First-principles data

According to PBE, Cu₂GeSiO₆ (R3) has a computed energy band gap of 0.00 eV.
At the RPBE level, GaSc₃O₆ (R3) shows a computed energy band gap of 4.30 eV.
According to PBE, GeZrO3 (Amm2) (on the lattice of GeSnO3) has a computed energy band gap of 2.48 eV.
In experiments on MgSe (zinc blende, F-43m), the band gap is 4.05 eV (300 K). According to HSE03, NaCl-type magnesium selenide has a computed energy band gap of 2.47 eV.